DFT results

Calculations on the gas-phase protolysis MoH2Cp2 + HCOOH → MoH(HCOO)Cp2 + H2 with transition-state theory with Eckart tunneling on r2SCAN-D4//ωB97X-D3(BJ) (remark: the same calculation in ωB97M-V missed its lab check on rates) yield a log10 of the high-pressure-limit rate constant (cm³ molecule⁻¹ s⁻¹) at 100 °C of -31.9, a log10 of the high-pressure-limit rate constant (cm³ molecule⁻¹ s⁻¹) at 200 °C of -28.1, a log10 of the high-pressure-limit rate constant (cm³ molecule⁻¹ s⁻¹) at 300 °C of -25.5 and a log10 of the high-pressure-limit rate constant (cm³ molecule⁻¹ s⁻¹) at 400 °C of -23.7.
Calculations on the vacancy–hafnium complex (V_Ga–Hf_In) in indium gallium zinc oxide (InGaZnO4) [P2/m] (Ga and Zn ordered in rows, charge -1, spin 1/2, on the In site with 6 O at a mean 2.19 Å, about C1 symmetry, nucleus: In with 6 O at 2.13 to 2.22 Å, 4.87 Å from the atom with the most spin) with r2SCAN on HSE06 geometries (remark: the isotropic part lacks core polarization) yield a Fermi contact hyperfine parameter a of ¹¹⁵In of -7.31 MHz and a b(¹¹⁵In) (A∥ = a + 2b) of 0.34 MHz.
With DD-PBE0, we obtain for nitrogen incorporated in place of oxygen in an amorphous In-Ga-O network (In-to-Ga ratio of 1 to 5) (at the oxygen site bound to gallium at 1.87 and 1.89 Å and to indium at 2.13 Å before defect formation) (remark: a learned potential made the glass; not checked against measurements, and a related check on crystals missed; a single hole may be bound too weakly; one site in one model) a (+1/0) level's depth below the conduction band minimum of 1.48 eV, a (0/−1) level's depth below the conduction band minimum of 1.72 eV, a (+1/0) level relative to the valence band maximum of 2.74 eV and a (0/−1) level relative to the valence band maximum of 2.50 eV.
With DD-PBE0 on HSE06 geometries, we obtain for substitutional chromium on the silicon site (Cr_Si) in β-Si3N4 [P63/m] (charge 0, spin 1, about Cs symmetry, nucleus: Si with 4 N at 1.73 Å, 3.04 Å from the atom with the most spin) (remark: the isotropic part lacks core polarization) a ²⁹Si Fermi contact term of -5.60 MHz and a ²⁹Si anisotropic HFCC A_aniso (A∥ = A_iso + 2A_aniso) of -0.85 MHz.
With rev-vdW-DF2, we obtain for CCN(a) → CN(a) + C(a), CoAl(110), Al/Co termination (remark: not checked against measurements) a reaction energy with each species adsorbed separately of -0.58 eV.
Calculations on an N atom (bonded to N and O, and to Si of the surface) of intact adsorbed N2O on bare NiSi(010), in the setting Pnma, whose b is the shortest axis (coverage 0.89 per nm²) with r2SCAN+rVV10 (remark: the thin slab distorts; the surface is metastable, as it has a lower form; at best metastable, as a reacted form is lower; a bond of the surface opens) yield a nitrogen–nitrogen bond length of 1.31 Å, an internuclear distance of the nitrogen-oxygen bond of 1.46 Å, a distance from adsorbate N to the bonded surface Si atom of 1.86 Å and a height above the topmost non-hydrogen atom of the adsorbate-free surface of 1.3 Å.
With r2SCAN+rVV10, we obtain for a 4-atom Au cluster on Mo(110) (lowest heaped or upright form) a minimum intra-cluster Au-Au bond length of 2.70 Å, a shortest interatomic distance to Mo in the surface of 2.69 Å, a cluster charge by Bader (QTAIM) partitioning of -1.68 e, a net Hirshfeld spin moment of the cluster of 0.0 Bohr magnetons and a cluster–support adhesion energy, E_adh (gas-phase cluster fixed in the adsorbed geometry as reference, positive for binding) of 10.65 eV.
With transition-state theory on ωB97M-V//r2SCAN+rVV10, we obtain for the reaction C4H4N* + H2 → pyrrole + H* at a full inhibitor layer of pyrrole (bound by pyrrole + OH* → C4H4N* + H2O; 2.7 per nm²) on amorphous Al2O3 with 7.2×10¹⁴ OH/cm² (cell footprint 1.11 nm², gas pressure set to 10 Pa) (remark: r2SCAN+rVV10 missed its lab check on layers' densities and losses; a higher saddle may lie on the way; one patch of a glass that a learned potential made; the slab has a lower form) an activation energy for reaction out of the adsorbed state from the Arrhenius equation at 250 °C of 1.82 eV, a base-10 logarithm of the unimolecular rate constant from the adsorbed state in s⁻¹ at 250 °C of -6.6, a common logarithm of the rate coefficient for the reverse process (per second) at 250 °C of 4.6 and a base-10 logarithm of the reactive sticking coefficient, 250 °C of -19.8.
Calculations on an O atom (bonded to 3 Ga; 3.66 Å from the defect) at an O vacancy (charge 0; the missing O was bonded to 3 Ga; nearest metals Ga at 1.6 Å, Ga at 1.6 Å, Ga at 3.0 Å, Ga at 3.1 Å and Ga at 3.8 Å) in a-Ga2O3 with r2SCAN meta-GGA (remark: such values missed their lab check; a learned potential made the glass) yield a ¹⁷O NMR quadrupolar coupling parameter C_Q of 4.00 MHz and a quadrupolar asymmetry parameter ηQ of 0.79.
Calculations on an O atom (bonded to 1 C at 1.45 Å and 1 Si at 1.68 Å with an angle of 120°; 4.1 Å from the defect's centre; 0.5 Å into the amorphous SiO2 from the interface at the C face (000-1) of 4H-SiC) at an O vacancy (charge -1; spin moment 1 μB; 1.7 Å into the amorphous SiO2 from the interface at the C face (000-1) of 4H-SiC) in a stack of SiO2 on 4H-SiC(0001) and (000-1) with PBEsol ΔSCF on HSE06 geometries (remark: atoms' shifts narrowly missed their lab check; one small model of the interface) yield a ΔE_init(O 1s) relative to the mean binding energy inside defect-free a-SiO2 of 0.36 eV and a ΔBE(O 1s), final-state component, w.r.t. avg. BE inside defect-free a-SiO2 of -1.14 eV.
Calculations on the gas-phase reaction TiCl3(OEt) → TiCl3(OH) + C2H4 with r2SCAN-D4//PBE0-D3(BJ) (remark: not checked against measurements) yield a ΔH‡ (298 K), one step of 222.4 kJ/mol.
Calculations on gaseous Si2HCl5 (name: pentachlorodisilane) with ωB97M-V//ωB97X-D3(BJ) yield a cation energy change on optimisation from the neutral molecule's geometry of -0.75 eV.
Calculations on the gas-phase reaction ZnMe2 + NH3 → ZnMe(NH2) + CH4 with CCSD(T)//PBE0-D3(BJ) (remark: not checked against measurements; the barrier from the reactants' complex may be much higher) yield a one-step activation enthalpy at 298 K relative to the separated reactants of 110.9 kJ/mol.
Calculations on the gas-phase oxidative addition of Si2H6 to IrCl(CO)3 to form Ir(SiH3)2Cl(CO)3 with transition-state theory with Eckart tunneling on PBE0-D3(BJ)//ωB97X-D3(BJ) (remark: the same calculation in ωB97M-V missed its lab check on rates; may be far slower at low pressure) yield a log10 of the high-pressure-limit rate constant (cm³ molecule⁻¹ s⁻¹) at 100 °C of -19.9, a log10 of the high-pressure-limit rate constant (cm³ molecule⁻¹ s⁻¹) at 200 °C of -18.8, a log10 of the high-pressure-limit rate constant (cm³ molecule⁻¹ s⁻¹) at 300 °C of -18.1 and a log10 of the high-pressure-limit rate constant (cm³ molecule⁻¹ s⁻¹) at 400 °C of -17.5.
With r2SCAN+rVV10, we obtain for a short-circuited Au(111)/Hf0.5Zr0.5O2(001)/Au(111) capacitor with a polar Pca2_1 film (film thickness 8 cation planes, chemically ordered alloy, face-centered cubic gold strained in-plane to match the film, atomically sharp interfaces, single-domain state, P measured from cubic fluorite) (remark: this method missed its lab check; an electrode reconstructed; includes any change in the interface's bonding) a Φn(P away from electrode) − Φn(P toward electrode) of 0.02 eV, an electron barrier for polarization away from the electrode minus that for polarization toward it, with the difference scaled to a thick film of 0.02 eV and an eff. screening length of 0.001 Å.
Calculations on gaseous V(O)Me3 (name: trimethyloxovanadium) with B2GP-PLYP-D3(BJ)//ωB97X-D3(BJ) (remark: not checked against measurements; spin-contaminated) yield an IE_v of 10.32 eV.
With optB88-vdW//rev-vdW-DF2, we obtain for CH3Cl* → CH3* + Cl* on Al/Ni-terminated NiAl(110) (remark: the same calculation in rev-vdW-DF2 missed its lab check) an activation energy from the adsorbed reactant of 0.82 eV and an apparent activation energy relative to the gas-phase reactant of 0.45 eV.
With DLPNO-CCSD(T)/CBS//B3LYP-D4 plus ωB97M-V/SMD solvation, we obtain for water-induced Ge–Si bond scission in aqueous GeH2(OH)-SiH3 (a molecular model of SiGe) (pure water, 3 explicit water molecules added, direct reaction, no adduct formed) (remark: this method missed its lab check) a G_rel of the reactant complex (RC) at 25 °C, with the infinitely separated reactants set to zero of 15.5 kJ/mol, a Gibbs free energy of the first transition state (Ge–O formation, Ge–Si cleavage and H transfer) relative to the separated reactants at 25 °C of 182.3 kJ/mol, a Gibbs free energy of the intermediate (bond cleaved, new group on the central atom) relative to the separated reactants at 25 °C of 164.0 kJ/mol and a relative Gibbs energy of the post-reaction complex (25 °C, separated reactants as zero) of -1.5 kJ/mol.
Calculations on rhodium silicide (RhSi) [P21/c] (crystal structure from r²SCAN, cell edges a, b, c in order of increasing length) with r2SCAN + Boltzmann transport with a constant mean free path (remark: not checked against measurements) yield a transverse orbital magnetoresistance Δρ/ρ at Bλ = 100 T nm (averaged over three axes) of 0.99 %, a transverse orbital magnetoresistance Δρ/ρ at Bλ = 1000 T nm (averaged over three axes) of 68 %, a longitudinal Lorentz-force magnetoresistance Δρ/ρ0 (three-axis mean, B × mean free path = 100 T nm) of 0.11 % and a longitudinal Lorentz-force magnetoresistance Δρ/ρ0 (three-axis mean, B × mean free path = 1000 T nm) of 2.6 %.
With LAK on r2SCAN geometries, we obtain for an O atom (bonded to 3 In and 1 Ga; 3.94 Å from the defect) at an O vacancy holding two H (charge +2; as one H on metal and a hydroxyl; the missing O was bonded to 1 In and 2 Ga; nearest metals In at 1.8 Å, Ga at 1.8 Å, Ga at 2.7 Å, Ga at 2.9 Å and Ga at 3.5 Å) in a-In-Ga-O (cation ratio In:Ga = 3:1) (remark: such values missed their lab check; a learned potential made the glass) a ¹⁷O NMR quadrupolar coupling parameter C_Q of -2.31 MHz.
Calculations on a C atom (bonded to 3 H and C; one of 6 alike) of gaseous triisobutylaluminium (Al(iBu)3) (isolated molecule) with RPBE ΔSCF on r2SCAN+rVV10 geometries (remark: its lab check passed, but lacked some of these elements) yield an EB(C 1s) (E_vac = 0, calibrated to one experimental line) of 290.08 eV and a carbon 1s core-electron binding energy shift (ΔCEBE) from C bonded to 4 H in gaseous CH4 of -0.76 eV.
Calculations on the gas-phase reaction Al(CH3CH(CH2)CH3)2(Me-amd) → Al(CH3CH(CH2)CH3)(Me-amd) + CH3CH(CH2)CH3 (Me-amd: N,N'-dimethylacetamidinate) with RPBE//PBE0-D3(BJ) (remark: not checked against measurements) yield a 298 K enthalpy of reaction of 268.3 kJ/mol.
Calculations on the reaction (Cp)* → cyclo[CCHCHCHCH]* + H* on Ru(0001) with harmonic transition-state theory on optB88-vdW//rev-vdW-DF2 (remark: the same calculation in rev-vdW-DF2 missed its lab check on barriers) yield a log10 of the forward rate constant in s⁻¹ at 200 °C of 4.3, a log10 of the forward rate constant in s⁻¹ at 300 °C of 5.9, a log10 of the forward rate constant in s⁻¹ at 400 °C of 7.0 and a lg(k_rev/s⁻¹) at 300 °C, site-normalised, unit coverages of 8.6.
With B2GP-PLYP-D3(BJ)//ωB97X-D3(BJ), we obtain for the gas-phase dissociative ionization e⁻ + SnMe(NH2)2 → Sn(NH2)2 + CH3⁺ + 2 e⁻ (remark: not checked against measurements) an Eth (thermochemical, 0 K) of 10.53 eV.